DFT results

crystal & symmetry & case & theory & result \\
\hline
GaAl$_{3}$NPAs$_{2}$ & No. 8 & - & DFT-HSE06 & strong-absorption onset (α = 10 μm⁻¹) 3.033 eV; reflectivity at 589 nm 26.43 %; index of refraction at 589 nm 3.114; extinction coefficient at 589 nm 0.080; index of refraction at 193 nm 2.118; extinction coefficient at 193 nm 2.628 \\
AgSb$_{2}$Br$_{12}$ & No. 2 & +1.2% biaxial strain in the (001) plane & HSE06+D3(BJ) & theoretical band gap E$_{g}$ 0.00 eV \\
GeF$_{4}$ & No. 217 & at 2 GPa & M11 & theoretical band gap E$_{g}$ 13.72 eV \\
Ga$_{2}$Ti$_{5}$N$_{3}$ & No. 166 & at 4 GPa & DFT-r2SCAN & average DOS within approximately ±0.2 eV of the Fermi level 0.494 states/eV per atom \\